Computed values

ScBi2SeS3Cl (Cm), -0.75% biaxial strain in the (001) plane by r2SCAN (remark: doubtful: a label or description may not fit the structure that was computed) => theoretical electronic band gap 2.00 eV